First-principles data

crystal; symmetry; case; method; kinetic energy of the primary knock-on atom at 865.62 fs [eV]
gallium antimonide (GaSb); F-43m; PKA on the Sb sublattice, bonded to 4 Ga, 144-atom cell at 0 K, kicked along [-0.2 -1 -0.57], 29° from pointing at a bonded neighbour, on a line that passes 1.3 Å from the Ga atom 2.3 Å ahead, one trajectory after a recoil of 14.3 eV; r2SCAN molecular dynamics; 0.57